Computed values

r2SCAN + spin-orbit coupling predicts that triclinic C8H12N2O3 (P-1) has a VB spin splitting of 0.00 meV, a VB spin-splitting coefficient α of 0.00 eV Å, a spin-splitting energy ΔE (CB) of 0.00 meV and a CB spin-splitting coefficient α of 0.00 eV Å. r2SCAN predicts that orthorhombic B2HfMo (Amm2) has a smallest boron–boron separation d_min of 1.85 Å, a NN Mo–B separation of 2.34 Å and a NN Hf–B separation of 2.44 Å. r2SCAN gives monoclinic CuSc3Si3 (C2/m) a density of electronic states at εF of 0.45 per eV per atom. r2SCAN predicts that tetragonal B2GeV5 (I4/mcm) has a Drude plasma energy ħΩ_p of 2.98 eV, a vF,rms of 2.98 ×10⁵ m/s, an interconnect figure of merit ρλ of 17.1 ×10⁻¹⁶ Ω m², a min. plasma freq. of 2.90 eV, a largest principal plasma frequency of 3.14 eV and a ρ × λ (best axis) of 16.1 ×10⁻¹⁶ Ω m². r2SCAN predicts that hexagonal CaGe3Ti (P6_3/mmc) has a bulk modulus B of 82 GPa. r2SCAN gives monoclinic CuGa2Sc2 (C2/m) a Sc 3d projected DOS at the Fermi level (states/eV per Sc atom) of 0.78, a Cu 3d projected DOS at the Fermi level (states/eV per Cu atom) of 0.11, a Ga 4s projected DOS at the Fermi level (states/eV per Ga atom) of 0.013 and a Ga 4p projected DOS at the Fermi level (states/eV per Ga atom) of 0.29. r2SCAN predicts that orthorhombic AlHf2Sn3 (Amm2) has an optical reflectivity R at 450 nm of 54 %, an optical reflectivity R at 550 nm of 52 %, an optical reflectivity R at 633 nm of 53 % and an optical reflectivity R at 650 nm of 53 %. r2SCAN gives orthorhombic Cu3PtSr4 (Pmm2) a hyperbolic spectral bandwidth Δ(ħω) of 0.00 eV and an average interband dielectric loss factor ε″ over the 800–2500 nm band of 20. r2SCAN gives Hf2Ti4TaNb2 (P-1) a Hf 5d orbital occupancy per atom of 3.1, a centre of gravity of the occupied Hf 5d states with respect to the Fermi energy of -1.61 eV, a Ti 3d orbital occupancy per atom of 2.9, a centre of gravity of the occupied Ti 3d states with respect to the Fermi energy of -1.49 eV, a Ta 5d orbital occupancy per atom of 4.0 and a centre of gravity of the occupied Ta 5d states with respect to the Fermi energy of -1.71 eV. r2SCAN + spin-orbit coupling predicts that monoclinic C13H8O3S (C2/c) has a r²SCAN energy gap with spin-orbit interaction of 2.89 eV. r2SCAN gives tetragonal AmCMo2Si2 (P4/mmm) a cell volume per atom of 15.8 Å³ per atom. r2SCAN gives rhombohedral Ag2Li2Sb2Sr (R-3m) an average atomic basin volume of lithium from Bader analysis of 3.9 Å³, an average atomic basin volume of strontium from Bader analysis of 20.9 Å³, an average atomic basin volume of silver from Bader analysis of 26.2 Å³ and an average atomic basin volume of antimony from Bader analysis of 40.8 Å³. r2SCAN predicts that Sr2La4Mg2RuO12 (I4/mmm) has a Ru local moment of 1.08 μB. r2SCAN gives Sc3Pd5Zn (P63/mcm) a L* value of 71, a CIELAB a* (+ red, − green) of 2, a b* coordinate in CIELAB colour space of 1 and a CIE 1976 a,b chroma of 2. r2SCAN+rVV10 gives orthorhombic As4Ca3 (Fdd2) an elastic stiffness constant C11 of 91.9 GPa, an elastic stiffness constant C12 of 29.7 GPa, an elastic stiffness constant C13 of 24.1 GPa, an elastic stiffness constant C22 of 96.0 GPa, an elastic stiffness constant C23 of 29.3 GPa and an elastic stiffness constant C33 of 86.6 GPa. r2SCAN + spin-orbit coupling predicts that CdZnS2 (Cm) has a VB spin splitting of 0.00 meV and a spin-splitting energy ΔE (CB) of 0.00 meV. r2SCAN gives tetragonal BaInMgSn2 (I-4m2) a L* value of 80, a CIELAB a* (+ red, − green) of -2, a b* coordinate in CIELAB colour space of -1 and a CIE 1976 a,b chroma of 2. r2SCAN+rVV10 gives tetragonal Br2CdCsF (P4/mmm) a ΔE_hull of 58 meV/atom, a cohesive energy per atom of 3.06 eV per atom and a density of 5.08 g/cm3. r2SCAN+rVV10 predicts that Y5HgSe4 (I4/m) has a NN Y–Se separation of 2.89 Å and a NN Y–Hg separation of 2.91 Å. r2SCAN predicts that tetragonal Hf3Rh (P4/mmm) has an average atomic basin volume of hafnium from Bader analysis of 18.4 Å³ and an average atomic basin volume of rhodium from Bader analysis of 22.2 Å³. r2SCAN predicts that tetragonal AlRh2Sc3 (P4/mmm) has an average atomic basin volume of scandium from Bader analysis of 10.8 Å³, an average atomic basin volume of rhodium from Bader analysis of 24.3 Å³ and an average atomic basin volume of aluminum from Bader analysis of 23.9 Å³. r2SCAN shifted to the HSE06 gap gives trigonal INaO6V (P312) a refractive index for 589 nm light polarised normal to the c axis of 2.19 and a refractive index along the c axis at 589 nm of 1.86. r2SCAN gives tetragonal Ca2Ga4Pt3Si (P-4m2) a Vzz(Ca) of 1.74 ×10²¹ V/m², a Ca quadrupolar asymmetry parameter ηQ of 0.24, a magnitude of the Ca quadrupole coupling constant of 1.72 MHz, a highest ν_NQR(Ca) of 0.366 MHz, a Vzz(Si) of -3.64 ×10²¹ V/m² and a Si quadrupolar asymmetry parameter ηQ of 0.00. r2SCAN gives Zn2SiO5 (Imm2) a smallest oxygen–oxygen separation d_min of 1.45 Å, a NN Si–O separation of 1.62 Å and a NN Zn–O separation of 1.93 Å. r2SCAN+rVV10 gives KCd2Cl5 (Cmcm) an average atomic basin volume of potassium from Bader analysis of 21.5 Å³, an average atomic basin volume of cadmium from Bader analysis of 15.9 Å³ and an average atomic basin volume of chlorine from Bader analysis of 30.1 Å³. r2SCAN gives monoclinic C3Nb4Sc2Si3 (C2/c) a computed energy gap of 0.00 eV. r2SCAN gives tetragonal GeNi8 (I4/mmm) a magnetic moment per atom of 0.46 μ_B/atom. r2SCAN gives CaIrB (Cmce) a Vzz(Ca) of -2.58 ×10²¹ V/m², a Ca quadrupolar asymmetry parameter ηQ of 0.40, a magnitude of the Ca quadrupole coupling constant of 2.55 MHz, a highest ν_NQR(Ca) of 0.537 MHz, a Vzz(B) of -2.04 ×10²¹ V/m² and a B quadrupolar asymmetry parameter ηQ of 0.93. r2SCAN predicts that orthorhombic Au10Cu2Sr (Fmmm) has an average atomic basin volume of strontium from Bader analysis of 17.5 Å³, an average atomic basin volume of copper from Bader analysis of 11.6 Å³ and an average atomic basin volume of gold from Bader analysis of 19.7 Å³. r2SCAN predicts that monoclinic Ni3Pt4Zn2 (C2/m) has an unsigned on-site spin magnetic moment (Pt, w/ SOC) of 0.16 μB and a total spin magnetization with SOC of 2.71 μB per formula unit. r2SCAN+rVV10 predicts that Ta2NbTe6 (C2/m) has a cell volume per atom of 27.4 Å³ per atom. r2SCAN predicts that GdMgIn (P-62m) has a density of electronic states at εF of 0.15 per eV per atom.